DFT results

When ZrPd2Au [I4/mmm] (at 10 GPa) is calculated with WC, the density of states within about 0.2 eV of the Fermi level is 0.317 states/eV per atom and the mean Fermi velocity is 6.005 10⁵ m/s.

When In2Ni3PdZr2 [P-4m2] is calculated with LAK, the density of states within about 0.2 eV of the Fermi level is 0.714 states/eV per atom.

When AgTi3 [Pm-3n] (ε_biax = -1% in the (001) plane) is calculated with DFT (LDA), the density of states within about 0.2 eV of the Fermi level is 1.268 states/eV per atom.

When Sr2CuSi [Amm2] is calculated with rev-vdW-DF2, the density of states within about 0.2 eV of the Fermi level is 0.568 states/eV per atom and the mean Fermi velocity is 3.471 10⁵ m/s.